Task: estimate the one-shot HSE06 on r2SCAN+rVV10 orbitals and geometries result for a freestanding Hf₀.₅Zr₀.₅O₂ membrane with (112) faces and 8 cation layers, derived from the tetragonal P42/nmc polymorph (indexed on a 3.6 × 3.6 × 5.2 Å cell, Hf and Zr in alternate planes, with 1 × (3 O replaced by 2 N) on each face per 37 Å² cell) (remark: this method missed its lab check; it may have no barrier to the lower form; only metastable; the k-mesh can miss a band edge).
Answer: ionization energy from the bulk VBM at the surface with the higher vacuum level 7.01 eV and ionisation potential from the bulk valence band maximum at the lower-vacuum-level face 6.93 eV

Task: estimate the one-shot HSE06 on r2SCAN+rVV10 orbitals and geometries result for a substrate-free HfO₂ film 6 cation layers thick, cut parallel to the (010) plane of the monoclinic P21/c crystal (NH₃ uptake: 2 per 26 Å² per face) (remark: not checked against measurements; sensitive to the arrangement of H; the k-mesh can miss a band edge).
Answer: ionization energy averaged over both surfaces 5.33 eV, EA (average of both surfaces) 0.65 eV and calculated E_g (counting any surface states) 4.68 eV

Task: estimate the HSE06 on r2SCAN+rVV10 geometries result for a free-standing (100) film of 7 cation layers cut from tetragonal (P42/nmc) ZrO2 (indexed on a 3.6 × 3.6 × 5.2 Å cell, bare) (remark: not checked against measurements; the k-mesh can miss a band edge).
Answer: ionization energy averaged over both surfaces 6.36 eV, EA (average of both surfaces) 1.48 eV and calculated E_g (counting any surface states) 4.87 eV